Simulation summary

CsTi₂₄O₆N₂₁ (space group Cm), face: (1 3 6) by r²SCAN => surface energy weighted by Wulff facet area fractions 0.65 J m-2, largest {hkl} Wulff area fraction 67 %, equilibrium morphology flatness 3.98, elongation of the Wulff polyhedron 1.36, sphericity (Wulff construction) 0.60, formation energy of a 5 nm nanoparticle -2.074 eV atom⁻¹